When AgCdGaTe3 in Cm is calculated with r2SCAN+D3(BJ), the ΔEf is -0.36 eV atom⁻¹.

When MoMn2Ga in Fm-3m is calculated with PBEsol, the magnetic moment per atom is 0.25 μ_B/atom.

We ran r²SCAN on Mg2Zr6Co5Ru3 in Pm and found that its ρ_calc is 7.700 g/cm^3, its mean nearest-neighbor separation is 2.705 Å, its unit-cell edge length a is 7.785 Å, its cell parameter along the b axis is 4.498 Å, its cell parameter along the c axis is 7.796 Å and its ∠(a, c) of the conventional cell is 109.4 deg.

We ran HSE12 on Sr4As2Te in Fd-3m and found that its C44 is 11.93 GPa and its Poisson's ratio from the Hill-averaged bulk and shear moduli is 0.379.

When a neutral vacant Ga site (Va_Ga) (site 2 of 7) in InGa7TeSe7 in P3m1 (periodic cell with 48 atoms) is calculated with rVV10 (remark: doubtful: the moment doesn't fit the electron count, so bands are partly filled on this k-mesh), the total magnetization of the cell is 0.778 μ_B and the maximum local spin moment is 0.118 μ_B.

We ran r²SCAN on a (100)-oriented Ag2Ga2SSe3 surface in C2 (thickness t = 16.3 Å) and found that its electron affinity χ is 4.82 eV.

We ran r2SCAN+SOC on YScPd4Sn2 in R-3m and found that its DOS within ~0.4 eV of EF is 0.460 states/eV per atom.

We ran PET-MAD-S 1.6 (machine-learned potential) on Nb4Au in C2/m and found that its bulk modulus B is 152 GPa.

When a (11-20)-oriented HfZr2 surface in P6/mmm (thickness t = 9.9 Å) is calculated with LDA (VWN) (remark: doubtful: it includes the strain energy of another functional's geometry), the surface energy per unit area is 1.96 J/m2.

Measurements on undoped AlAs (cubic, F-43m) find a band gap of 2.16 eV (indirect). We ran r²SCAN on Br substituting for As in B3 AlAs (1 in 27) and found that its theoretical largest gap near EF is 1.820 eV and its theoretical electronic gap between occupied and empty levels is 0.086 eV.

When SrCaMg8Ge6 in I4/mmm is calculated with TM (remark: doubtful: the cell isn't fully relaxed), the DOS within ~0.4 eV of EF is 0.205 states/eV per atom and the alloy formation enthalpy from the P4/mmm parent compounds SrMg4Ge3 and CaMg4Ge3 is 1.548 meV atom⁻¹.

When a (110)-oriented NbW2Mo4 surface in Fmmm (thickness t = 5.1 Å) is calculated with HSE06, the DOS within ~0.2 eV of EF is 0.736 states/eV per atom.